Computed values

baddeleyite (ZrO2), N_O-Ga_Zr, charge +3, spin 1/2, on the O site with 3 Zr at a mean 2.09 Å, about C1 symmetry, nucleus: O with 1 Ga at 1.91 Å and 3 Zr at 2.21 to 2.29 Å, 2.72 Å from the atom with the most spin
functional: r²SCAN on HSE06 geometries
remark: in a test radical the isotropic part was over 25% off the all-electron value
a_iso(¹⁷O): -2.83 MHz
anisotropic ¹⁷O hyperfine coupling constant b (A∥ = a + 2b): -2.62 MHz

a single Ti adatom on bare MgO(100)
functional: DFT-PBEsol
remark: the same calculation in r2SCAN+rVV10 missed its lab check on barriers
adatom migration barrier for hopping in the most favourable direction: 0.710 eV

cubic W (Im-3m, cubic), Pd solute substituting for W at the edge dislocation with Burgers vector 1/2⟨111⟩, b = 1/2⟨111⟩, ξ ∥ ⟨112⟩, (110) glide plane, defect repeated periodically every 7.7 Å along the line
functional: DFT-PBEsol
distance of the lowest-energy site from the dislocation core centre: 0.7 angstrom

cubic Si (Fd-3m, cubic), Si-site N impurity at the 90-degree Shockley partial dislocation, Burgers vector 1/6⟨112⟩, line along ⟨110⟩, glide plane (111), core structure: glide set, with the single-period reconstruction, one defect per 15.4 Å of line
functional: HSE06 on r²SCAN geometries
remark: the same calculation in r2SCAN missed its lab check; the clean core has a lower form, which was corrected for
defect–dislocation interaction energy, attraction counted as positive, Fermi energy 0.1 eV above the valence band edge: 1.32 eV
defect–dislocation interaction energy, attraction counted as positive, Fermi energy 0.98 eV above the valence band edge: 1.64 eV

gas-phase addition pathway from OsO4 + HBr to OsO3(OH)Br
functional: transition-state theory with Eckart tunneling on ωB97M-V//ωB97X-D3(BJ)
remark: not checked against measurements; may be far slower at low pressure
log₁₀ of the rate coefficient in cm³ molecule⁻¹ s⁻¹ at 100 °C in the high-pressure limit: -24.8
log₁₀ of the rate coefficient in cm³ molecule⁻¹ s⁻¹ at 200 °C in the high-pressure limit: -22.2
log₁₀ of the rate coefficient in cm³ molecule⁻¹ s⁻¹ at 300 °C in the high-pressure limit: -20.5
log₁₀ of the rate coefficient in cm³ molecule⁻¹ s⁻¹ at 400 °C in the high-pressure limit: -19.2

Ir(cyclo[CCHCHCHCH])(C2H4)2 adsorbed on Ir(100)
functional: rev-vdW-DF2
remark: an adsorbate's ring lies on the surface, and has nearly left its metal
shortest iridium-iridium bond from adsorbate to surface: 2.61 angstrom
nearest surface Ir distance from adsorbate C: 2.05 angstrom
max. Ir-C bond length (adsorbate): 2.17 angstrom
longest C–C bond in the adsorbed species: 1.52 angstrom
r(C–H) within the adsorbate: 1.16 angstrom

a-MgSiO3, reaction Mg-O + H2 → Mg-H + H-O of one molecule with one Mg-O bond, at one 2.02 Å bond picked for a low product, with the attacked Mg bonded to 5 O, and the leaving O to 1 Si and 2 Mg at angles of 91° and 137° to the bond, at the transition state
functional: r²SCAN+rVV10
remark: a learned potential made the glass; other bonds change too
net Bader charge of the magnesium atom under attack: 1.69 e
Bader charge of the leaving oxygen: -1.50 e
QTAIM charge of the molecule's attacking H atom: -0.72 e
partial charge (Bader) on the transferred H: 0.61 e

wurtzite GaN, O_N-Mn_Ga, charge 0, spin 5/2, about Cs symmetry, nucleus: Ga with 4 N at 1.90 to 1.96 Å, 3.2 Å from the atom with the most spin
functional: DFT-HSE06
CQ(⁶⁹Ga): -11.4 MHz
nuclear quadrupole coupling asymmetry η: 0.60
net unpaired spin inside the atomic Voronoi polyhedron: 0.009 electrons
s-orbital spin population in the atom's PAW sphere: 0.002 electrons
spin-up minus spin-down p occupation in the atom's PAW sphere: 0.004 electrons
d-projected spin magnetization within the atom's PAW sphere: 0.002 electrons